First-principles data

Compound & Space group & Case & Functional & Remark & Theoretical band gap [eV] & measured \\
\hline
K5H3F2 & C2/m & - & DFT-HSE06 & - & 5.0 & - \\
Al₂PbBr₆ & R3, no. 146 & at the lattice parameters of Ga₂PbBr₆ & HSE06+D3 & - & 3.3 & - \\
RbCdAsBr₃Cl₃ & P1, no. 1 & - & PBE0+SOC & - & 4.7 & - \\
Sr₂Au₂ZnSi₅ & Amm2, no. 38 & uniaxial [100] strain of +1% & mBEEF & - & 0.0 & - \\
Ge₃Si₅ & R3m, no. 160 & uniaxial [0001] strain of -0.8% & DFT-HSE06 & - & 1.0 & - \\
Ta3Mo5 & P-4m2 & - & HISS & - & 0.0 & - \\
TiAuZn2 & P4/mmm & - & DFT-HSE06 & - & 0.0 & - \\
YRhH6 & R-3m & on the lattice of LaRhH6 & DFT-r2SCAN & - & 1.7 & - \\
Ti2Cu3 & C2/m & - & DFT-HSE06 & - & 0.0 & - \\
NaHg₂GaS₄ & I4̄2m, no. 121 & at the lattice parameters of AgHg₂GaS₄ & r²SCAN0+SOC & - & 2.8 & - \\
CaMgSn & F4̄3m, no. 216 & - & PBEsol+D3 & - & 0.6 & - \\
AgInSTe & Cc & - & DFT (LDA) & doubtful: the gap is so narrow that the bands may be crossed or inverted & 0.1 & - \\
Ti₃Pt & Pm3̄n, no. 223 & [001]–[110] shear strain: +3% & DFT-HSE06 & - & 0.0 & unstrained Ti3Pt (A15, Pm-3n): band gap = 0 eV (a metal, no gap) \\
Hf₂MnPd & Fm3̄m, no. 225 & - & HISS & - & 0.0 & - \\
Sc2BrCl5 & P1 & - & HSE06+D3 & - & 4.9 & - \\
Ba2SrAs2 & P-3m1 & - & DFT (LDA) & - & 0.2 & - \\
InAlO₃ & R3m, no. 160 & - & DFT (LDA) & - & 2.2 & - \\
Rb₂KInBr₄ & P2/m, no. 10 & - & DFT-HSE06 & - & 3.9 & - \\
CdZn₄STe₄ & Imm2, no. 44 & - & DFT-HSE06 & - & 1.9 & - \\
Zn₂Ga₃AlO₈ & R3̄m, no. 166 & - & DD-RSH-CAM & - & 6.5 & - \\
chalcopyrite ZnSiP₂ & I4̄2d, no. 122 & ε_biax = +1.5% in the (001) plane & DD-RSH-CAM & - & 1.8 & unstrained ZnSiP2 (I-42d): band gap = 2.13 eV (77 K, pseudodirect, possibly indirect or defect-related; E perpendicular to c, absorption) \\
Se₂S & C2, no. 5 & ε_biax = +1.2% in the (010) plane & rev-vdW-DF2 & - & 0.8 & - \\
chalcopyrite ZnGeAs2 & I-42d & - & DFT-HSE06 & - & 1.0 & band gap = 1.15 eV (chalcopyrite, at Γ) \\
TiSnSe₄ & P222₁, no. 17 & at the lattice parameters of TiSnS₄ & DFT-PBEsol & - & 0.5 & - \\